First-principles data

compound, space group, case, functional, remark, result
NbSe5, "Cmcm, orthorhombic", "ultrathin sheet, 3L", r2SCAN, -, density of states within about 0.2 eV of the Fermi energy 0.305 states/eV per atom
Ba4SiCl4, C2/m, -, HSE06, -, calculated energy gap 0.87 eV
CoNiRu2, "P-6m2, hexagonal", "Ni_Ru^{0} center, 36-atom supercell, elemental reference states", r2SCAN, -, defect formation energy -0.16 eV
Br6Cs2Mn, "Fm-3m, cubic", "(111)-oriented surface, 12.2 Å thin film", PBEsol, -, surface energy γ 0.08 J/m²
AgAu8Zn5, "I-4, tetragonal", "In_Zn center (site 1 of 2), site fraction 1/10", PBEsol, doubtful, substitution energy 0.32 eV
C2TaZr, "P3m1, trigonal", "Pb_Ta center (site 2 of 3), site fraction 1/9", r²SCAN+SOC, -, density of states within about 0.4 eV of the Fermi energy 0.269 states/eV per atom
Al2CuO4 spinel, -, "P_O center, site fraction 1/16", HSEsol, -, cell spin magnetic moment 1 μ_B; largest local spin magnetic moment μ_spin 0.739 μ_B
AuCuInSn3, P3m1, "neutral Cu vacancy (next to 2 In and 6 Sn), 36-atom cell, from the pure elements", r2SCAN, -, defect formation energy 0.16 eV
InNi5, "Cmmm, orthorhombic", -, PBEsol, -, density of states within about 0.2 eV of the Fermi energy 1.355 states/eV per atom; electron spin polarization in an energy window around EF -50.18 %; G_VRH 74.83 GPa; Young's modulus (Voigt–Reuss–Hill average) 198.7 GPa; largest local spin magnetic moment μ_spin 0.320 μ_B; VRH Poisson's ratio 0.328
C4TaTi7, "R3m, rhombohedral", "V_Ti^{0} center (site 3 of 3), 24-atom supercell, elemental reference states", MACE-MPA-0 (machine-learned potential), -, defect formation energy 4.14 eV
AsPtSr, "P-6m2, hexagonal", "(11-20)-oriented surface, 8.5 Å thin film", r2SCAN, -, work function φ 3.59 eV
Ni5S8, "C2/m, monoclinic", -, PBEsol+DMFT, -, largest long-lived d-shell local moment in the paramagnetic state 0.195 μ_B; maximum equal-time d-shell moment 1.084 μ_B; quasiparticle mass renormalization 1.356
Mg5S4Se, I4/mmm, -, LDA, doubtful, electron band mass 0.32 m_0
AgNiPt2, "P4/mmm, tetragonal", -, r²SCAN-L, -, calculated energy gap 0.00 eV
RuSe8Ta3, "Cm, monoclinic", "V_Ta^{0} center (site 1 of 2), 24-atom supercell, elemental reference states", HSE06, doubtful: it includes the strain energy of another functional's geometry, defect formation energy 5.54 eV
CrCo4, I4/m, "(110) surface, 11.6 Å film", PBEsol, doubtful, mean nearest-neighbor separation 2.393 Å; geometric slab thickness excluding atomic radii 10.62 Å; shortest nearest-neighbor distance 2.346 Å